Computed values

Task: estimate the r2SCAN+rVV10 result for the (0001) surface plane of BaSb$_2$O(BO$_3$)$_2$ (P6$_3$/m).
Answer: ionization energy 5.6 eV

Q: What does r2SCAN, against HSE06's band edges give for interstitial Ni in monoclinic Dy2O3 (C2/m) (remark: 4f levels left out)?
A: The defect's donor level, below the conduction-band bottom is 1.25 eV and the defect's deepest level, from the nearer band edge is 2.35 eV.

Task: estimate the r2SCAN+U result for Mg$_7$PtMo$_{16}$O$_{32}$ (Fmm2).
Answer: volume 12 Å³/atom

Task: estimate the DFT (r2SCAN) result for the (001) surface plane of Mn$_6$Co$_5$Ge (Cmmm).
Answer: surface energy 1.9 J/m2

Q: What does DFT (r2SCAN) give for LaBi$_3$S$_6$ (P2$_1$/m)?
A: The net moment is 0.0 μB/atom.

Q: What does DFT (r2SCAN) give for a neutral vacant O site in KNaTiO$_3$ (C2/c)?
A: The change of the net moment by a vacancy is 0.00 μB.

Task: estimate the DD-RSH-CAM with spin-orbit coupling result for GeSi$_7$ (P-43m).
Answer: calculated band gap 0.9 eV

Q: What does r2SCAN+U (on a learned potential's structures, which DFT didn't relax again where its forces were small, with any size correction from that potential's own relaxations) give for CaCoSi$_2$O$_6$ (C2/c) (ion: Li, by: interstitial, directions: 1)?
A: The migration barrier for interstitial Li along the easiest path is 0.549 eV.